the gas-phase ion-pair formation e⁻ + NiI → Ni⁺ + I⁻ + e⁻ | B2GP-PLYP-D3(BJ)//ωB97X-D3(BJ) (remark: not checked against measurements) | thermochemical threshold energy at 0 K: 7.65 eV
amorphous In-Ga mixed oxide with a molar In-to-Ga ratio of 3:1, In atom (bonded to 6 O at 2.10 to 2.30 Å), quenched sample no. 2, free of defects | LAK on r2SCAN geometries (remark: such values missed their lab check, which had only other elements; a learned potential made the glass) | quadrupole coupling C_Q of ¹¹⁵In: -167 MHz
low-density a-InGaZnO4 model with ρ = 5.24 g·cm⁻³, O atom (bonded to 2 In and 1 Ga; 2.81 Å from the defect) at an O vacancy holding one H (charge +1; as H on metal; the missing O was bonded to 2 Ga and 2 Zn; nearest metals Ga at 1.8 Å, Ga at 1.9 Å, Zn at 2.6 Å, Zn at 3.3 Å and Zn at 3.6 Å) | r²SCAN (remark: not checked against measurements; a learned potential made the glass; without the cell's charged background, about 0.2 eV higher per unit of positive charge; with the core hole its sign may differ) | initial-state O 1s binding-energy shift (relative to its element's mean in the defect-free film): 0.08 eV | initial-state O 1s binding-energy shift (relative to the same atom without the defect): 0.12 eV
HfAl [Cmcm], Hf vacancy | r2SCAN + dilute-defect thermodynamics (remark: this method missed its lab check on diffusion in compounds) | effective (Arrhenius) formation energy at 300 °C (stoichiometric crystal): 3.03 eV | effective (Arrhenius) formation energy at 300 °C (0.2 at.% excess Al): 2.36 eV | effective (Arrhenius) formation energy at 300 °C (0.2 at.% excess Hf): 3.70 eV
decomposition of surface-bound CH3C(O)CHCHCHCH to surface-bound CH2C(O)CHCHCHCH and hydrogen adatom on Ir(211) | harmonic transition-state theory on rev-vdW-DF2 (remark: this method missed its lab check on barriers) | log10 of the forward rate constant in s⁻¹ (200 °C): 8.9 | log10 of the forward rate constant in s⁻¹ (300 °C): 9.5 | log10 of the forward rate constant in s⁻¹ (400 °C): 10.0 | log10 of the backward rate constant in s⁻¹ (300 °C, per site at unit coverages): 3.5
rearranged form of amorphous SiO2 with F, one impact of a neutral 35 eV Ar atom, incident along the normal, aimed at a point 0.1 Å from the middle of the widest gap between the top atoms, on a line that passes 1.84 Å from F 0.5 Å below the top and 1.56 Å from O 1.2 Å below the top, slab at 0 K, depths below the host's highest atom, negative above it | r2SCAN molecular dynamics (remark: one trajectory, not a mean; a learned potential made the glass) | distance from the projectile to its nearest atom (at 33 fs): 2.36 Å | distance from the projectile to its nearest atom (at 38.9 fs): 2.05 Å | distance from the projectile to its nearest atom (at 48.6 fs): 1.63 Å | distance from the projectile to its nearest atom (at 76.9 fs): 2.34 Å | distance from the projectile to its nearest atom (at 207.7 fs): 2.52 Å | distance from the projectile to its nearest atom (at 318.2 fs): 2.48 Å
(110)-oriented silicon with hydrogen surface termination outside the reaction site, band of the bend of SiH bonded to two Cl and Si (the lower in wavenumber of 2 such; one mode per cell) at the reacting site after the step SiHCl3(g) → SiHCl2* + Cl* (at two bonded surface atoms (bare Si and bare Si)), 1.3 nm² surface cell | r2SCAN+rVV10 (remark: not checked against measurements; this method's intensities are noisy on Si and Ge, and weak ones by twofold or more; the product may have lower forms) | infrared intensity (per cell, field normal to the surface): 60 km/mol
pristine monoclinic HfO2(-111), surface Hf atom (bonded to 6 O, and to C of the adsorbate; 0.8 Å below the adsorbate-free surface's top heavy atom) beside intact adsorbed InMe3, adsorption density 0.76 nm⁻² | HSE06 ΔSCF on r2SCAN+rVV10 geometries (remark: its lab check passed, but had no case like this; its calibration, in a metal, may not carry over; less sure for a transition metal in a compound) | core-level Hf 4f7/2 binding energy (from the vacuum level of the adsorbate-free surface, calibrated to one measured line): 21.61 eV
metal–ferroelectric–metal stack (P4mm BaTiO3 (001) film, RuO2 (110) electrodes with O termination, short-circuited), 11 cation planes thick, ending in TiO2, rutile RuO2 strained to fit the film, abrupt single-domain model, at the interface that the polarization points away from | r2SCAN+rVV10 (remark: not checked against measurements) | areal density of contacts from the film's Ti to the electrode's O: 5.1 per nm² | shortest length of contacts from the film's Ti to the electrode's O: 1.86 Å | mean length of contacts from the film's Ti to the electrode's O: 2.05 Å | areal density of contacts from the film's O to the electrode's Ru: 5.1 per nm² | shortest length of contacts from the film's O to the electrode's Ru: 1.94 Å | mean length of contacts from the film's O to the electrode's Ru: 1.97 Å
amorphous mixed oxide of indium, gallium and zinc in the atomic proportions 1:1:2, O atom (bonded to 1 In, 1 Ga and 1 Zn; 2.76 Å from the defect) at interstitial H (charge +1; as a hydroxyl; nearest metals Zn at 2.5 Å, Zn at 2.6 Å, In at 2.7 Å, In at 2.8 Å and Ga at 2.9 Å) | LAK on r2SCAN geometries (remark: such values missed their lab check; a learned potential made the glass; includes a lasting rearrangement of the glass) | quadrupole coupling C_Q of ¹⁷O: 3.70 MHz
the gas-phase dissociative electron attachment e⁻ + Ge(OMe)4 → Ge(OMe)3⁻ + OCH3 | ωB97M-V//ωB97X-D3(BJ) (remark: not checked against measurements) | thermochemical threshold energy at 0 K: 1.19 eV
amorphous Si3N4 surface with 4.3 NH2 nm⁻² and 4.3 NH nm⁻², Mo(CO)6 adsorbed on a full inhibitor layer of pivalic acid (bound by tBuCOOH + NH2* → C5H9O2* + NH3; 3.4 per nm²), 1.16 nm² slab cell, gas phase at 10 Pa | transition-state theory on optB88-vdW//r2SCAN+rVV10 (remark: not checked against measurements; one patch of a glass that a learned potential made; the slab has a lower form; with estimated vibrations) | log10 of the equilibrium fractional coverage by the intact molecule, ignoring reactions (250 °C): -8.6